First-principles data

formula; space group; functional; shear modulus [GPa]; Young's modulus [GPa]
Cu4Y3; Immm; MS2; 18; 51